First-principles data

* H/Si(100)-(2×1) with H-Si-Si-H dimers, etch step H(g) → H (on the site's neighbour Si), with the surface's Si-Si parted (the first reaction of H• near the Si-Si back bond of (*Si)2(*SiH)SiH; biaxially strained by -2%), 1.14 nm² cell: r2SCAN+rVV10 product Si-H bond length (new bond) 1.52 Å